| Formula | Case | Functional | Remark | Result |
|---|---|---|---|---|
| bare Ru(0001) | C atom (in C5H7CuO2; bonded to H and 2 C, and to Ru of the surface) of the adsorbed product of the step Cu(acac)2 → Cu(acac)* + acac*, coverage 0.99 per nm² | RPBE ΔSCF on r2SCAN+rVV10 geometries | its lab check passed, but had no case like this; the product may have lower forms | carbon 1s electron binding energy below the Fermi level after calibration against a single experimental peak 284.06 eV |
| amorphous Al₂O₃ with 7.2 OH groups/nm² | C atom (bonded to H and 2 N) of intact adsorbed imidazole, θ = 0.90 nm⁻² | PBEsol ΔSCF on r2SCAN+rVV10 geometries | one small patch, and a learned potential made the glass; the surface is metastable, as it has a lower form | C 1s core-level binding energy (CLBE, from the surface's pre-adsorption vacuum level, aligned to one measured peak) 292.41 eV |
| 0.5 ML O(3-fold hollow)/Mo(110)-(2×1) | C atom (bonded to 3 H and N; one of 6 alike) of intact adsorbed ZrCp(NMe2)3, θ = 0.89 nm⁻² | PBEsol ΔSCF on r2SCAN+rVV10 geometries | its lab check passed, but had no case like this; at best metastable, as a reacted form is lower | carbon 1s electron binding energy below the Fermi level after calibration against a single experimental peak 285.18 eV |
| bare, unpassivated (1̄11) surface of the monoclinic polymorph of HfO₂ | C atom (bonded to O and 2 C, and to O of the surface) of intact adsorbed hexafluoroacetylacetone (enol), θ = 0.76 nm⁻² | r2SCAN ΔSCF on r2SCAN+rVV10 geometries | its lab check passed, but had no case like this; at best metastable, as a reacted form is lower | C 1s core-level binding energy (CLBE, from the surface's pre-adsorption vacuum level, aligned to one measured peak) 294.23 eV |